Relaxed structures from a DFT study of interstitial C near the interface of Al2O3 on 4H-SiC(0001)

They can include metastable forms and reference structures, such as a clean host or a free molecule. Learned potentials proposed many of the starting structures, and made any amorphous part.

A periodic cell (Al50C76H4O81Si75, charge +1, net moment 1 μB), relaxed in r2SCAN:
286
Lattice="11.0974 0 0 -0.4268 11.0892 0 0.2194 0.2714 24.2736" pbc="T T T"
C 8.16 0.778 0.107
C 10.308 3.061 0.216
C 7.296 3.725 0.206
C 4.262 4.418 0.167
C 6.468 6.637 0.212
C 0.42 8.19 0.191
C 8.657 8.896 0.247
C 5.567 9.612 0.164
C 0.04 0.073 0.281
C 5.154 1.499 0.304
C 3.414 7.492 0.265
C 2.57 10.457 0.271
C 2.194 2.316 0.366
C 1.275 5.219 0.373
C 9.441 5.96 0.414
Si 4.722 6.169 0.749
Si 6.466 0.248 0.786
Si 8.587 2.501 0.78
Si 5.588 3.251 0.829
Si 6.87 8.384 0.772
Si 8.98 10.666 0.837
Si 0.439 1.822 0.873
Si 7.711 5.428 0.886
Si 1.685 7 0.851
Si 3.905 9.19 0.883
Si 0.854 9.88 0.865
Si 3.472 1.054 0.97
Si 2.618 4.036 0.99
Si 10.685 4.722 1.041
Si 9.895 7.682 0.967
C 6.446 0.284 2.713
C 8.577 2.507 2.718
C 5.579 3.253 2.74
C 4.713 6.21 2.692
C 6.878 8.428 2.695
C 8.999 10.657 2.739
C 3.45 1.045 2.817
C 0.469 1.791 2.772
C 2.595 4.008 2.839
C 7.708 5.452 2.772
C 1.728 6.955 2.762
C 9.855 7.693 2.825
C 3.866 9.191 2.761
C 0.891 9.913 2.762
C 10.695 4.726 2.873
Si 5.158 7.935 3.338
Si 1.733 0.547 3.402
Si 9.846 1.291 3.381
Si 6.869 2.015 3.352
Si 3.889 2.775 3.425
Si 8.973 4.221 3.418
Si 5.993 4.981 3.369
Si 3.024 5.744 3.395
Si 0.036 6.464 3.436
Si 8.126 7.188 3.372
Si 2.163 8.68 3.389
Si 10.273 9.431 3.391
Si 7.293 10.151 3.358
Si 4.321 10.897 3.398
Si 0.887 3.498 3.45
C 1.734 0.551 5.298
C 9.846 1.295 5.288
C 6.858 2.022 5.267
C 3.875 2.768 5.314
C 0.887 3.502 5.333
C 8.984 4.239 5.311
C 5.991 4.984 5.272
C 3.02 5.729 5.292
C 0.029 6.466 5.316
C 8.108 7.197 5.258
C 5.142 7.94 5.255
C 2.161 8.68 5.289
C 10.268 9.433 5.282
C 7.286 10.156 5.266
C 4.302 10.898 5.293
Si 6.437 0.298 5.901
Si 3.445 1.04 5.919
Si 0.454 1.777 5.932
Si 8.555 2.516 5.916
Si 5.588 3.262 5.907
Si 2.595 4.004 5.933
Si 10.698 4.739 5.933
Si 7.697 5.476 5.899
Si 4.725 6.22 5.905
Si 1.744 6.952 5.906
Si 9.806 7.697 5.856
Si 6.842 8.436 5.889
Si 3.869 9.172 5.908
Si 0.881 9.916 5.897
Si 8.988 10.661 5.904
C 9.774 7.698 7.714
C 6.426 0.298 7.794
C 3.439 1.04 7.81
C 0.459 1.776 7.825
C 8.552 2.524 7.812
C 5.589 3.268 7.801
C 2.593 4.008 7.831
C 10.701 4.748 7.828
C 7.703 5.484 7.788
C 4.722 6.22 7.8
C 1.739 6.948 7.804
C 6.829 8.441 7.782
C 3.855 9.176 7.817
C 0.876 9.902 7.8
C 8.987 10.666 7.802
Si 0.382 8.149 8.235
Si 8.121 0.798 8.437
Si 5.159 1.542 8.417
Si 2.172 2.279 8.446
Si 10.262 3.014 8.43
Si 7.288 3.779 8.447
Si 4.31 4.493 8.438
Si 9.401 5.99 8.408
Si 6.434 6.715 8.427
Si 3.447 7.447 8.439
Si 8.524 8.947 8.401
Si 5.563 9.668 8.442
Si 10.702 11.132 8.446
Si 1.315 5.239 8.47
Si 2.577 10.411 8.452
C 0.119 8.164 10.04
C 8.107 0.806 10.339
C 5.183 1.566 10.292
C 10.251 3.039 10.309
C 4.324 4.486 10.343
C 9.427 6.03 10.296
C 6.467 6.72 10.311
C 3.518 7.432 10.343
C 8.461 8.996 10.294
C 10.71 11.148 10.342
C 2.187 2.287 10.364
C 7.308 3.813 10.376
C 1.335 5.248 10.406
C 5.542 9.673 10.352
C 2.617 10.456 10.37
Si 0.441 1.827 10.908
Si 8.544 2.527 10.91
Si 5.617 3.269 10.945
Si 4.81 6.2 10.938
Si 8.971 10.688 10.925
Si 6.394 0.299 10.979
Si 3.515 1.099 10.965
Si 2.63 3.991 10.978
Si 10.674 4.772 10.957
Si 7.75 5.554 11.027
Si 9.612 7.755 10.958
C 0.964 8.368 11.037
Si 6.796 8.445 10.991
Si 3.862 9.168 10.958
Si 1.982 6.821 11.152
Si 0.979 10.236 11.246
H 0.444 1.817 12.377
H 4.794 6.187 12.428
O 10.533 4.711 12.534
O 6.179 0.293 12.604
O 3.669 1.134 12.632
O 8.434 2.448 12.57
O 5.603 3.167 12.616
O 7.946 5.769 12.646
O 9.717 7.978 12.583
O 6.849 8.308 12.59
O 3.706 9.187 12.618
O 9.067 10.748 12.566
O 2.794 3.959 12.653
O 2.048 6.699 12.788
O 0.943 10.48 12.826
Al 4.287 10.796 13.532
Al 3.987 2.811 13.586
Al 8.004 7.417 13.586
Al 9.377 4.094 13.703
Al 9.534 1.064 13.799
Al 6.897 2.369 13.771
Al 2.272 8.376 13.839
Al 10.031 9.482 13.761
Al 2.628 5.341 14.014
O 10.34 2.622 14.147
O 7.929 1.045 14.612
O 5.131 1.856 14.638
O 7.739 3.781 14.58
O 0.542 8.781 14.616
O 8.611 8.868 14.624
O 2.828 10.06 14.639
Al 1.064 10.977 14.638
O 10.31 11.099 14.598
O 2.026 1.625 14.786
O 3.966 4.311 14.767
O 3.039 7.024 14.836
O 1.288 4.517 14.978
Al 0.735 2.767 15.061
O 9.766 5.236 15.061
O 5.233 10.378 15.144
O 7.571 6.79 15.259
Al 7.926 5.118 15.754
Al 6.71 11.163 15.801
Al 0.151 5.481 15.977
Al 3.909 9.575 16.118
Al 4.754 1.362 16.281
Al 8.131 8.357 16.262
Al 4.458 4.366 16.46
O 0.989 6.904 16.544
Al 0.41 8.634 16.538
O 0.652 10.6 16.529
O 11.003 2.376 16.639
Al 2.888 7.137 16.578
O 6.249 4.352 16.765
O 6.413 1.363 16.904
O 4.577 7.974 16.898
O 2.358 8.846 16.857
O 7.39 9.999 16.921
O 3.532 11.082 17.044
O 9.737 8.463 17.098
O 4.049 2.749 17.152
O 8.888 5.031 17.321
O 3.264 5.496 17.309
Al 0.255 0.851 17.443
O 0.355 4.714 17.634
Al 6.875 2.919 17.709
O 7.323 7.423 17.742
Al 10.062 3.548 17.754
Al 1.948 10.417 17.823
O 8.557 2.584 18.035
O 1.843 1.058 18.311
Al 5.669 7.764 18.27
Al 1.884 5.125 18.447
Al 8.655 6.425 18.374
O 9.691 11.221 18.504
Al 3.26 2.075 18.587
O 0.599 9.051 18.597
Al 7.143 10.314 18.699
Al 9.923 9.042 18.945
O 5.575 9.474 18.92
O 2.368 3.516 19.213
O 10.601 2.664 19.273
O 2.702 9.994 19.34
Al 9.182 1.453 19.377
O 6.179 3.441 19.358
O 9.837 7.213 19.401
O 7.391 0.815 19.546
O 4.604 1.174 19.48
O 5.378 6.438 19.539
O 8.221 9.293 19.597
O 1.701 6.421 19.677
Al 4.314 10.456 19.67
O 8.147 5.474 19.778
Al 1.795 8.415 19.82
Al 6.484 5.091 19.96
Al 0.993 2.826 20.128
Al 5.923 2.034 20.457
O 3.4 8.122 20.584
Al 9.445 6.27 20.922
O 1.527 1.343 21.015
O 10.226 9.671 20.953
Al 4.427 6.881 21.077
O 9.631 1.129 21.183
O 0.69 4.176 21.194
Al 1.51 5.81 21.431
Al 8.527 9.175 21.395
O 4.515 10.323 21.435
O 1.381 9.073 21.507
Al 10.741 11.327 21.475
O 4.426 2.546 21.601
O 3.42 5.458 21.599
O 11.027 6.836 21.727
O 8.289 7.384 21.697
O 7.211 2.326 21.787
O 6.45 5.131 21.79
O 5.736 7.874 21.852
O 7.274 10.348 21.948
O 9.254 4.679 22.02
Al 3.034 9.322 22.028
Al 2.986 1.428 22.113
Al 8.27 0.93 22.361
Al 7.662 3.941 22.517
Al -0.006 8.52 22.505
Al 5.761 9.594 22.474
Al 3.933 4.05 22.609
Al 6.892 6.777 22.561
Al 10.846 4.19 22.732
O 2.751 10.949 23.023
O 0.393 0.363 23.131
O 3.512 8.017 23.106
O 9.36 9.145 23.109
O 2.594 2.804 23.163
O 1.224 5.249 23.22
H 5.349 1.763 23.483
H 9.716 6.277 23.601

A periodic cell (Al50C76H4O81Si75, charge -1, net moment 1 μB), relaxed in r2SCAN:
286
Lattice="11.0974 0 0 -0.4268 11.0892 0 0.2194 0.2714 24.2736" pbc="T T T"
C 8.17 0.773 0.11
C 10.321 3.061 0.214
C 7.309 3.727 0.202
C 4.273 4.419 0.168
C 6.476 6.637 0.213
C 0.426 8.19 0.195
C 5.574 9.606 0.169
C 0.049 0.071 0.288
C 5.166 1.497 0.309
C 3.422 7.496 0.281
C 8.662 8.891 0.264
C 2.58 10.458 0.278
C 2.205 2.316 0.37
C 1.284 5.222 0.372
C 9.452 5.962 0.419
Si 6.477 0.243 0.794
Si 8.599 2.499 0.78
Si 5.601 3.251 0.832
Si 4.731 6.171 0.761
Si 6.879 8.38 0.79
Si 0.45 1.82 0.88
Si 7.723 5.431 0.894
Si 1.692 7.002 0.864
Si 3.914 9.189 0.901
Si 0.864 9.877 0.878
Si 8.991 10.661 0.851
Si 3.483 1.052 0.977
Si 2.629 4.038 0.993
Si 10.697 4.724 1.045
Si 9.905 7.682 0.983
C 6.461 0.276 2.717
C 8.592 2.502 2.715
C 5.595 3.252 2.738
C 4.726 6.208 2.702
C 6.895 8.419 2.713
C 3.464 1.04 2.821
C 0.484 1.785 2.775
C 2.609 4.009 2.839
C 7.724 5.455 2.781
C 1.74 6.953 2.773
C 9.874 7.69 2.839
C 3.881 9.187 2.777
C 0.906 9.906 2.773
C 9.016 10.648 2.752
C 10.709 4.726 2.876
Si 1.748 0.538 3.419
Si 9.86 1.284 3.391
Si 6.883 2.009 3.356
Si 3.905 2.772 3.426
Si 8.986 4.217 3.424
Si 6.009 4.98 3.381
Si 3.036 5.745 3.414
Si 8.154 7.188 3.409
Si 5.176 7.931 3.362
Si 2.176 8.675 3.418
Si 10.293 9.423 3.424
Si 7.309 10.144 3.377
Si 4.336 10.892 3.412
Si 0.901 3.495 3.454
Si 0.051 6.464 3.462
C 1.752 0.536 5.309
C 9.862 1.284 5.29
C 6.871 2.012 5.262
C 3.895 2.762 5.303
C 0.903 3.495 5.325
C 8.995 4.228 5.307
C 6.011 4.983 5.278
C 3.032 5.73 5.307
C 0.049 6.46 5.335
C 8.156 7.197 5.304
C 5.169 7.934 5.274
C 2.178 8.672 5.314
C 10.295 9.423 5.315
C 7.306 10.146 5.279
C 4.32 10.888 5.298
Si 6.453 0.287 5.914
Si 3.465 1.034 5.925
Si 0.474 1.769 5.934
Si 8.567 2.503 5.917
Si 5.604 3.256 5.911
Si 2.615 3.995 5.931
Si 10.709 4.729 5.936
Si 7.719 5.47 5.92
Si 4.741 6.215 5.926
Si 6.873 8.427 5.925
Si 3.888 9.164 5.936
Si 9.009 10.649 5.93
Si 1.751 6.951 5.964
Si 9.866 7.697 5.951
Si 0.903 9.901 5.961
C 6.444 0.281 7.797
C 3.467 1.038 7.798
C 0.475 1.772 7.808
C 8.556 2.503 7.798
C 5.607 3.261 7.793
C 2.616 3.986 7.805
C 10.704 4.73 7.806
C 7.726 5.476 7.797
C 4.74 6.213 7.811
C 9.871 7.7 7.837
C 6.868 8.428 7.812
C 3.876 9.164 7.832
C 9.01 10.65 7.817
C 1.744 6.938 7.85
C 0.907 9.899 7.858
Si 8.137 0.775 8.444
Si 5.182 1.534 8.418
Si 2.191 2.261 8.441
Si 10.265 3 8.408
Si 7.304 3.765 8.448
Si 4.321 4.483 8.439
Si 9.426 5.976 8.447
Si 1.322 5.189 8.453
Si 6.45 6.698 8.453
Si 3.451 7.432 8.47
Si 0.478 8.175 8.541
Si 8.576 8.923 8.46
Si 5.584 9.649 8.469
Si 2.607 10.421 8.484
Si 10.727 11.138 8.464
C 8.115 0.763 10.341
C 5.214 1.564 10.281
C 2.2 2.242 10.345
C 10.22 3.012 10.26
C 4.322 4.469 10.335
C 1.323 5.076 10.33
C 9.405 5.966 10.314
C 6.45 6.69 10.333
C 8.569 8.931 10.34
C 10.706 11.195 10.331
C 7.309 3.782 10.361
C 3.425 7.409 10.363
C 5.557 9.635 10.368
C 2.659 10.495 10.362
C 0.449 7.911 10.455
Si 0.426 1.853 10.892
Si 8.54 2.492 10.892
Si 5.628 3.262 10.929
Si 2.628 3.934 10.947
Si 10.661 4.708 10.92
Si 4.751 6.203 10.948
Si 9.01 10.655 10.918
Si 6.401 0.272 10.985
Si 3.55 1.098 10.955
Si 7.75 5.512 11.028
Si 1.756 6.745 10.981
Si 9.787 7.655 11.008
Si 6.843 8.413 11
Si 3.823 9.149 10.977
Si 1.011 10.414 11.305
C 0.976 8.694 11.637
H 0.34 1.994 12.342
H 4.745 6.166 12.437
O 10.538 4.652 12.503
O 6.196 0.302 12.615
O 3.761 1.201 12.614
O 8.44 2.436 12.559
O 5.632 3.193 12.598
O 2.788 3.89 12.621
O 1.894 6.446 12.617
O 6.837 8.26 12.598
O 3.734 9.211 12.633
O 9.081 10.731 12.565
O 7.944 5.675 12.664
O 9.632 7.877 12.657
O 1.048 11.08 12.756
Al 1.945 8.173 13.422
Al 4.243 10.801 13.499
Al 4.018 2.834 13.556
Al 8.018 7.387 13.566
Al 9.326 4.107 13.651
Al 9.964 9.49 13.75
Al 9.539 1.078 13.787
Al 6.883 2.349 13.76
Al 2.556 5.295 13.91
O 10.299 2.645 14.173
O 0.489 8.834 14.498
Al 1.117 11.114 14.538
O 7.938 1.039 14.613
O 7.717 3.758 14.588
O 8.551 8.906 14.63
O 2.82 10.316 14.635
O 10.318 11.116 14.584
O 5.171 1.939 14.651
O 3.936 4.344 14.72
O 2.863 7.034 14.657
O 2.035 1.736 14.877
O 1.242 4.535 14.96
O 9.722 5.251 15.025
Al 0.695 2.808 15.071
O 5.208 10.437 15.158
O 7.563 6.794 15.254
Al 7.911 5.114 15.722
Al 6.705 11.168 15.796
Al 0.105 5.502 15.934
Al 3.811 9.633 16.025
Al 4.741 1.329 16.238
Al 8.104 8.367 16.245
Al 4.421 4.362 16.406
Al 2.817 7.155 16.411
Al 0.382 8.688 16.39
O 0.914 6.947 16.462
O 0.613 10.601 16.525
O 10.966 2.394 16.658
O 6.211 4.371 16.759
O 4.517 7.983 16.807
O 2.299 8.863 16.768
O 6.396 1.359 16.911
O 7.374 10.004 16.927
O 4.044 2.741 17.121
O 9.726 8.49 17.067
O 3.516 11.089 17.096
O 3.211 5.523 17.222
O 8.858 5.034 17.303
Al 0.228 0.846 17.41
O 0.322 4.747 17.607
Al 6.84 2.929 17.679
O 7.291 7.433 17.728
Al 10.035 3.564 17.752
Al 1.904 10.392 17.817
O 8.521 2.604 18.052
Al 5.609 7.765 18.185
O 1.802 1.047 18.325
Al 1.871 5.135 18.393
Al 8.619 6.423 18.354
Al 3.242 2.052 18.532
O 9.663 11.247 18.495
O 0.586 9.072 18.633
Al 7.127 10.304 18.695
Al 9.913 9.025 18.892
O 5.559 9.452 18.902
O 2.353 3.515 19.162
O 10.566 2.703 19.293
O 2.709 9.947 19.312
Al 9.164 1.467 19.372
O 6.16 3.439 19.352
O 9.815 7.207 19.371
O 4.575 1.178 19.487
O 5.355 6.435 19.501
O 7.364 0.804 19.561
O 8.229 9.3 19.592
Al 4.303 10.461 19.631
O 1.694 6.407 19.657
O 8.129 5.477 19.769
Al 1.777 8.414 19.824
Al 6.465 5.089 19.938
Al 0.992 2.824 20.098
Al 5.92 2.025 20.442
O 3.359 8.089 20.621
Al 9.443 6.275 20.901
O 1.521 1.351 21.019
Al 4.431 6.869 21.045
O 10.219 9.671 20.988
O 9.624 1.125 21.183
O 0.713 4.165 21.196
Al 1.518 5.805 21.409
Al 8.525 9.175 21.392
O 4.51 10.305 21.409
Al 11.167 0.24 21.478
O 1.376 9.104 21.516
O 4.433 2.545 21.609
O 3.431 5.449 21.592
O 11.031 6.846 21.702
O 8.287 7.382 21.688
O 7.213 2.327 21.785
O 6.449 5.132 21.778
O 5.73 7.861 21.841
O 9.264 4.682 22.009
Al 3.033 9.319 22.031
O 7.266 10.34 21.951
Al 2.988 1.431 22.109
Al 8.266 0.924 22.361
Al 7.668 3.943 22.507
Al -0.014 8.535 22.501
Al 5.748 9.583 22.47
Al 3.942 4.048 22.611
Al 6.891 6.774 22.557
Al 10.859 4.192 22.727
O 2.77 10.955 23.028
O 0.395 0.355 23.136
O 3.528 8.041 23.13
O 9.348 9.13 23.125
O 2.6 2.805 23.167
O 1.228 5.266 23.215
H 5.359 1.758 23.489
H 9.726 6.283 23.605

A periodic cell (Al50C76H4O81Si75, charge +2), relaxed in r2SCAN:
286
Lattice="11.0974 0 0 -0.4268 11.0892 0 0.2194 0.2714 24.2736" pbc="T T T"
C 8.155 0.755 0.115
C 10.301 3.034 0.196
C 7.291 3.705 0.206
C 4.257 4.397 0.163
C 6.461 6.613 0.217
C 0.413 8.163 0.203
C 8.654 8.869 0.25
C 5.566 9.585 0.176
C 0.033 0.04 0.286
C 5.149 1.468 0.298
C 3.404 7.464 0.251
C 2.562 10.43 0.279
C 2.192 2.292 0.36
C 1.266 5.189 0.362
C 9.432 5.933 0.415
Si 4.713 6.143 0.745
Si 6.461 0.22 0.791
Si 8.581 2.475 0.774
Si 5.581 3.222 0.819
Si 1.678 6.968 0.849
Si 6.867 8.354 0.782
Si 8.973 10.635 0.845
Si 0.433 1.792 0.857
Si 7.703 5.404 0.89
Si 3.898 9.157 0.882
Si 0.847 9.848 0.879
Si 3.466 1.024 0.968
Si 2.613 4.009 0.984
Si 10.677 4.691 1.031
Si 9.888 7.651 0.974
C 6.437 0.24 2.714
C 8.569 2.464 2.712
C 5.569 3.21 2.731
C 4.701 6.172 2.692
C 6.875 8.383 2.707
C 8.99 10.608 2.747
C 3.44 1 2.813
C 0.459 1.743 2.758
C 2.586 3.969 2.831
C 7.699 5.416 2.779
C 1.717 6.911 2.761
C 9.848 7.649 2.833
C 3.858 9.144 2.762
C 0.881 9.866 2.771
C 10.685 4.683 2.866
Si 6.858 1.969 3.341
Si 5.154 7.89 3.341
Si 1.723 0.497 3.398
Si 9.837 1.242 3.372
Si 3.878 2.73 3.409
Si 0.879 3.448 3.43
Si 8.962 4.175 3.406
Si 5.98 4.937 3.36
Si 3.01 5.703 3.395
Si 0.027 6.42 3.44
Si 8.127 7.147 3.39
Si 2.154 8.631 3.396
Si 10.266 9.382 3.404
Si 7.284 10.105 3.362
Si 4.311 10.851 3.393
C 1.722 0.483 5.293
C 9.835 1.229 5.282
C 6.842 1.962 5.258
C 3.857 2.708 5.295
C 0.877 3.434 5.308
C 8.968 4.175 5.298
C 5.971 4.927 5.265
C 2.998 5.678 5.297
C 0.018 6.405 5.326
C 8.121 7.143 5.294
C 5.143 7.883 5.264
C 2.152 8.62 5.297
C 10.262 9.371 5.302
C 7.275 10.097 5.272
C 4.289 10.838 5.287
Si 6.42 0.236 5.894
Si 3.429 0.978 5.902
Si 0.446 1.709 5.911
Si 8.542 2.447 5.891
Si 5.563 3.196 5.882
Si 2.58 3.942 5.909
Si 10.69 4.662 5.897
Si 7.679 5.412 5.878
Si 4.703 6.163 5.895
Si 1.722 6.902 5.933
Si 9.829 7.646 5.91
Si 6.846 8.379 5.903
Si 3.862 9.111 5.905
Si 0.874 9.847 5.92
Si 8.976 10.594 5.907
C 6.406 0.223 7.792
C 3.42 0.971 7.793
C 0.447 1.698 7.804
C 8.534 2.434 7.79
C 5.549 3.186 7.775
C 2.573 3.93 7.804
C 10.693 4.644 7.782
C 7.677 5.402 7.777
C 4.693 6.153 7.792
C 1.709 6.888 7.837
C 9.826 7.635 7.819
C 6.845 8.373 7.812
C 3.851 9.103 7.809
C 0.87 9.829 7.82
C 8.973 10.583 7.81
Si 9.416 5.889 8.316
Si 8.099 0.709 8.424
Si 5.126 1.457 8.407
Si 2.156 2.204 8.431
Si 10.246 2.911 8.393
Si 7.245 3.66 8.378
Si 4.277 4.42 8.414
Si 1.296 5.153 8.428
Si 6.393 6.649 8.392
Si 3.417 7.383 8.445
Si 5.552 9.591 8.444
Si 2.576 10.343 8.438
Si 10.69 11.06 8.426
Si 0.426 8.114 8.469
Si 8.552 8.865 8.459
C 9.274 5.6 10.131
C 8.065 0.714 10.327
C 5.111 1.444 10.284
C 10.227 2.848 10.287
C 7.175 3.589 10.313
C 4.265 4.408 10.319
C 1.271 5.138 10.346
C 6.383 6.632 10.293
C 2.591 10.357 10.347
C 10.699 11.039 10.322
C 2.161 2.209 10.355
C 3.395 7.371 10.356
C 0.452 8.127 10.402
C 8.539 8.919 10.38
C 5.543 9.566 10.354
Si 7.546 5.29 10.71
Si 0.457 1.665 10.896
Si 8.499 2.411 10.894
Si 5.499 3.135 10.926
Si 10.719 4.501 10.892
Si 4.682 6.136 10.928
Si 8.96 10.671 10.949
Si 6.356 0.21 10.972
Si 3.449 0.987 10.967
Si 2.577 3.93 10.961
Si 1.702 6.853 11.002
Si 6.825 8.361 10.993
Si 3.837 9.093 10.969
Si 0.922 9.861 10.967
Si 9.919 8.035 11.25
C 9.268 6.368 11.274
O 8.332 5.962 12.17
H 0.464 1.677 12.371
H 4.707 6.118 12.422
O 10.551 4.671 12.461
O 6.167 0.24 12.594
O 3.615 1.089 12.639
O 8.436 2.437 12.553
O 5.552 3.157 12.587
O 2.714 3.983 12.639
O 6.84 8.282 12.606
O 3.714 9.199 12.629
O 0.918 9.707 12.614
O 9.084 10.848 12.581
O 1.797 6.833 12.663
O 9.724 8.248 12.879
Al 4.266 10.787 13.491
Al 9.566 1.174 13.748
Al 3.858 2.824 13.658
Al 9.486 4.149 13.74
Al 8.087 7.98 13.743
Al 2.035 8.548 13.705
Al 6.884 2.494 13.766
Al 2.566 5.48 13.936
Al 10.24 9.682 13.862
O 10.393 2.707 14.154
O 11.033 0.257 14.405
O 7.765 4.022 14.409
O 7.972 1.193 14.636
O 2.771 10.223 14.617
O 5.163 2.005 14.657
O 3.925 4.439 14.724
O 2.888 7.163 14.732
O 2.203 1.873 14.795
O 8.612 9.344 14.783
O 0.495 8.905 14.852
Al 1.218 11.217 14.924
O 1.271 4.648 14.968
O 9.819 5.361 15.014
Al 0.784 2.9 15.075
O 5.228 10.479 15.14
O 7.738 7.034 15.212
Al 7.996 5.306 15.688
Al 6.738 11.261 15.79
Al 0.167 5.596 16.016
Al 3.895 9.684 16.107
Al 4.807 1.477 16.291
Al 4.481 4.484 16.402
Al 8.163 8.576 16.364
Al 2.875 7.246 16.5
O 11.036 2.476 16.619
O 1.011 6.987 16.645
O 0.669 10.858 16.64
O 6.304 4.473 16.693
Al 0.425 8.714 16.681
O 4.574 8.06 16.834
O 6.465 1.484 16.898
O 2.365 8.98 16.875
O 7.362 10.139 16.99
O 3.53 11.209 17.023
O 4.119 2.877 17.159
O 9.742 8.57 17.176
O 8.945 5.17 17.264
O 3.287 5.611 17.262
Al 0.289 1.088 17.664
Al 6.902 3.049 17.697
O 0.389 4.786 17.655
O 7.31 7.516 17.716
Al 10.096 3.645 17.752
Al 1.982 10.563 17.874
O 8.586 2.726 18.11
Al 5.64 7.83 18.247
O 1.932 1.223 18.417
Al 1.932 5.237 18.439
Al 8.665 6.54 18.368
Al 3.372 2.223 18.623
O 0.608 9.133 18.607
O 9.713 11.264 18.57
Al 7.107 10.381 18.757
O 5.543 9.531 18.925
Al 9.925 9.167 19.019
O 10.739 2.59 19.157
O 2.444 3.644 19.234
O 6.176 3.514 19.341
Al 9.185 1.508 19.407
O 9.837 7.298 19.427
O 2.684 10.097 19.391
O 4.662 1.224 19.47
O 5.374 6.502 19.527
O 7.405 0.892 19.566
O 8.19 9.343 19.619
O 8.155 5.529 19.732
O 1.71 6.498 19.694
Al 4.308 10.505 19.72
Al 1.801 8.466 19.826
Al 6.489 5.163 19.954
Al 1.081 2.855 20.106
Al 5.961 2.089 20.448
O 3.429 8.2 20.559
Al 9.443 6.306 20.919
O 10.211 9.733 20.937
O 1.532 1.38 21.053
Al 4.412 6.93 21.085
O 9.642 1.225 21.2
O 0.664 4.197 21.15
Al 1.494 5.832 21.432
Al 8.522 9.193 21.413
Al 11.164 0.291 21.482
O 1.372 9.066 21.515
O 4.518 10.373 21.475
O 4.427 2.576 21.586
O 3.413 5.493 21.597
O 11.016 6.847 21.741
O 8.27 7.401 21.689
O 7.215 2.36 21.793
O 6.456 5.164 21.777
O 5.732 7.907 21.864
O 9.246 4.694 21.998
Al 3.026 9.34 22.044
O 7.281 10.384 21.955
Al 3.012 1.434 22.122
Al 8.273 0.963 22.375
Al 7.658 3.97 22.519
Al -0.002 8.523 22.534
Al 5.771 9.621 22.488
Al 3.922 4.071 22.601
Al 6.883 6.797 22.566
Al 10.835 4.179 22.708
O 2.724 10.946 23.033
O 0.356 0.274 23.137
O 3.489 7.997 23.09
O 9.357 9.119 23.109
O 2.599 2.803 23.163
O 1.217 5.224 23.205
H 5.346 1.729 23.477
H 9.702 6.255 23.602
